Formula, Case, Functional, Remark, Result
freestanding (001)-oriented nonpolar Pbcn ZrO2 thin film with a thickness of 5 cation layers, "hkl relative to a 5.0 Å × 5.6 Å × 5.2 Å cell, unpassivated", HSE06 on r2SCAN+rVV10 geometries, not checked against measurements; the Pbcn crystal isn't quite a minimum; the k-mesh can miss a band edge, ionization potential (IP) at the face with the higher vacuum level 8.36 eV; lower of the two faces' vacuum levels minus the valence band edge energy 7.12 eV; EA (higher-vacuum-level surface) 3.50 eV; electron affinity Eea of the termination with the lower vacuum energy 2.26 eV; calculated bandgap (counting any surface states) 4.86 eV
a free-standing (101) film of 4 cation layers cut from anatase (I41/amd) TiO2, "2×1 cell, with 2 HCl taken up on each face per 39 Å² cell", r2SCAN+rVV10, the same calculation in HSE06 missed its lab check; sensitive to the arrangement of H; the k-mesh can miss a band edge, depth of the bulk valence band maximum below the average of the two surface vacuum levels 8.45 eV
unsupported (010) nanosheet comprising 12 cationic layers of m-HfO2 (P21/c), adsorbate-free, r2SCAN+rVV10, the same calculation in HSE06 missed its lab check; the k-mesh can miss a band edge, depth of the bulk valence band maximum below the average of the two surface vacuum levels 8.25 eV
"slab model of the orthorhombic Pca21 Hf0.5Zr0.5O2 (111) surface (free-standing, 2 cation layers)", "polar axis along c, alternating Hf and Zr planes, 1 OH⁻ adsorbed on the positive surface and 1 H⁺ on the negative surface per 45 Å² cell", HSE06 on r2SCAN+rVV10 geometries, this method missed its lab check; sensitive to the arrangement of H; the k-mesh can miss a band edge, depth of the bulk valence band maximum below the vacuum level of the positive polar face 7.70 eV; IE from the bulk valence band edge (P⁻ face) 7.28 eV